Simulation summary

chromatite (CaCrO4) | DFT-HSE06 | calculated band-gap energy: 3.70 eV
Fe2CoN (C2221) | DFT-r2SCAN | calculated band-gap energy: 0.00 eV
PaNiPt2 (Pnma), nonmagnetic calculation | DFT-r2SCAN | calculated band-gap energy: 0.00 eV
B19 Mg0.5Cd0.5 | DFT-r2SCAN | calculated band-gap energy: 0.00 eV